DFT results

1. hydroxylated (0001) surface of hexagonal La2O3 with 10.0 OH groups per nm², surface O atom (bonded to H and 2 La; accepting an H bond from O; 0.1 Å below the adsorbate-free surface's top heavy atom) beside reacted SiH2I2 (split into H2ISi (on O) and I (on La)), coverage 0.83 × 10¹⁴ cm⁻²: r2SCAN ΔSCF on r2SCAN+rVV10 geometries (remark: its lab check passed, but had no case like this; one of several forms of this termination; the surface is metastable, as it has a lower form; the substrate's O line converged slowly; other products may be lower; a little less sure, as it converged slowly) core-level O 1s binding-energy shift (relative to the substrate's own line) 2.35 eV, final-state (screening) part of the O 1s shift (relative to the substrate's own line) 1.37 eV
2. substrate-free ZrO2 film 8 cation layers thick, cut parallel to the (011) plane of the non-polar Pbcn crystal, indexed with a = 5.0 Å, b = 5.6 Å, c = 5.2 Å, coverage of 3 H2O per 38 Å² on each surface: one-shot HSE06 on r2SCAN+rVV10 orbitals and geometries (remark: not checked against measurements; the Pbcn crystal isn't quite a minimum; the bare film is only metastable; sensitive to the arrangement of H) change in ionisation energy from the bare film (from the bulk band edge, mean of both faces) 0.24 eV